Calculations on K3La(AsO4)2 in P21 with DFT-r2SCAN yield a K/μ of 2.00, a longitudinal elastic wave velocity (v_l) of 4.55 km s⁻¹, a shear wave velocity of 2.49 km s⁻¹, an average sound velocity of 2.78 km s⁻¹, a θ_Debye of 329 K and a κ_ph,min of 0.84 W/m-K.

With DFT-r2SCAN, we obtain for BaPtWO6 in P312 a K/μ of 2.84, a longitudinal elastic wave velocity (v_l) of 4.45 km s⁻¹, a shear wave velocity of 2.18 km s⁻¹, an average sound velocity of 2.44 km s⁻¹, a θ_Debye of 293 K and a κ_ph,min of 0.79 W/m-K.

Calculations on DyRh3B2 in P6/mmm with DFT-r2SCAN (remark: metallic, and in good metals electrons carry most of the heat) yield a K/μ of 1.99, a longitudinal elastic wave velocity (v_l) of 6.03 km s⁻¹, a shear wave velocity of 3.30 km s⁻¹, an average sound velocity of 3.68 km s⁻¹, a θ_Debye of 466 K and a κ_ph,min of 1.3 W/m-K.

Calculations on TaVW6 in Cmmm with DFT-r2SCAN (remark: metallic, and in good metals electrons carry most of the heat) yield a K/μ of 2.25, a longitudinal elastic wave velocity (v_l) of 5.13 km s⁻¹, a shear wave velocity of 2.71 km s⁻¹, an average sound velocity of 3.03 km s⁻¹, a θ_Debye of 359 K and a κ_ph,min of 0.93 W/m-K.

With DFT-r2SCAN, we obtain for Ca5TaN5 in Pbcm a K/μ of 2.01, a longitudinal elastic wave velocity (v_l) of 6.09 km s⁻¹, a shear wave velocity of 3.33 km s⁻¹, an average sound velocity of 3.71 km s⁻¹, a θ_Debye of 437 K and a κ_ph,min of 1.1 W/m-K.

Calculations on La14YSc in P4/mmm with DFT-r2SCAN (remark: metallic, and in good metals electrons carry most of the heat) yield a K/μ of 2.11, a longitudinal elastic wave velocity (v_l) of 2.58 km s⁻¹, a shear wave velocity of 1.39 km s⁻¹, an average sound velocity of 1.55 km s⁻¹, a θ_Debye of 140 K and a κ_ph,min of 0.27 W/m-K.

Calculations on TaNbRhPt in Pmmm with DFT-r2SCAN (remark: metallic, and in good metals electrons carry most of the heat) yield a K/μ of 2.38, a longitudinal elastic wave velocity (v_l) of 5.14 km s⁻¹, a shear wave velocity of 2.67 km s⁻¹, an average sound velocity of 2.99 km s⁻¹, a θ_Debye of 354 K and a κ_ph,min of 0.92 W/m-K.

Calculations on Cs8Ni3O8 in C2/m with r²SCAN+U+rVV10 yield a K/μ of 3.08, a longitudinal elastic wave velocity (v_l) of 2.68 km s⁻¹, a shear wave velocity of 1.28 km s⁻¹, an average sound velocity of 1.43 km s⁻¹, a θ_Debye of 145 K and a κ_ph,min of 0.33 W/m-K.

Calculations on Fe4O5 in Cmcm with r²SCAN+U yield a K/μ of 2.88, a longitudinal elastic wave velocity (v_l) of 7.03 km s⁻¹, a shear wave velocity of 3.43 km s⁻¹, an average sound velocity of 3.85 km s⁻¹, a θ_Debye of 531 K and a κ_ph,min of 1.7 W/m-K.

Calculations on La4Ni3O8 in I4/mmm with r²SCAN+U yield a K/μ of 2.35, a longitudinal elastic wave velocity (v_l) of 5.69 km s⁻¹, a shear wave velocity of 2.97 km s⁻¹, an average sound velocity of 3.32 km s⁻¹, a θ_Debye of 411 K and a κ_ph,min of 1.1 W/m-K.

With DFT-r2SCAN, we obtain for Hf3Ge2P in Immm (remark: metallic, and in good metals electrons carry most of the heat) a K/μ of 1.73, a longitudinal elastic wave velocity (v_l) of 4.76 km s⁻¹, a shear wave velocity of 2.72 km s⁻¹, an average sound velocity of 3.03 km s⁻¹, a θ_Debye of 337 K and a κ_ph,min of 0.79 W/m-K.

With DFT-r2SCAN, we obtain for Hf2Ni21B6 in Fm-3m (remark: metallic, and in good metals electrons carry most of the heat) a K/μ of 2.62, a longitudinal elastic wave velocity (v_l) of 6.23 km s⁻¹, a shear wave velocity of 3.13 km s⁻¹, an average sound velocity of 3.51 km s⁻¹, a θ_Debye of 487 K and a κ_ph,min of 1.5 W/m-K.

With r²SCAN+rVV10, we obtain for Na4Ge2Te5 in P-1 a K/μ of 1.66, a longitudinal elastic wave velocity (v_l) of 2.89 km s⁻¹, a shear wave velocity of 1.67 km s⁻¹, an average sound velocity of 1.86 km s⁻¹, a θ_Debye of 177 K and a κ_ph,min of 0.36 W/m-K.

With DFT-r2SCAN, we obtain for MoNiPdPt in P4mm (remark: metallic, and in good metals electrons carry most of the heat) a K/μ of 2.55, a longitudinal elastic wave velocity (v_l) of 5.16 km s⁻¹, a shear wave velocity of 2.62 km s⁻¹, an average sound velocity of 2.93 km s⁻¹, a θ_Debye of 362 K and a κ_ph,min of 1.0 W/m-K.

With DFT-r2SCAN, we obtain for SrLaS2F in P4/nmm a K/μ of 4.73, a longitudinal elastic wave velocity (v_l) of 4.22 km s⁻¹, a shear wave velocity of 1.71 km s⁻¹, an average sound velocity of 1.94 km s⁻¹, a θ_Debye of 199 K and a κ_ph,min of 0.51 W/m-K.

With DFT-r2SCAN, we obtain for KCN in Cc a K/μ of 4.15, a longitudinal elastic wave velocity (v_l) of 3.69 km s⁻¹, a shear wave velocity of 1.58 km s⁻¹, an average sound velocity of 1.78 km s⁻¹, a θ_Debye of 188 K and a κ_ph,min of 0.48 W/m-K. In experiments on KCN (NaCl structure, Fm-3m), the Debye temperature is 123 K (from elastic constants, from measured elastic constants).